Q: What does HSE06 on r²SCAN geometries give for an O atom (bonded to 1 In, 1 Ga and 1 Zn; 3.18 Å from the defect) at an O vacancy holding two H (charge 0; as two H on metals; the missing O was bonded to 2 In and 1 Ga; nearest metals Ga at 1.9 Å, In at 2.3 Å, In at 2.3 Å, In at 3.5 Å and Zn at 4.0 Å) in a-InGaZnO4 at a low density of 4.75 g/cm³ (remark: such values missed their lab check; a learned potential made the glass; the sign means little, as η is near 1)?
A: The quadrupole coupling C_Q of ¹⁷O is -4.31 MHz.